Computed values

HSE06 predicts that iron palladium phosphide (Fe₃PdP₈) [P2/m] has a calculated energy gap of 0.00 eV.

r2SCAN predicts that barium nickel gallium silicide (Ba₂Ni₄Ga₃Si) [P4̄m2] has an interband contribution to ε2 at 0.5 eV of 45, an interband contribution to ε2 at 0.75 eV of 39, an interband contribution to ε2 at 1 eV of 28, an interband contribution to ε2 at 1.25 eV of 20, an interband contribution to ε2 at 1.5 eV of 20 and an interband contribution to ε2 at 2 eV of 12.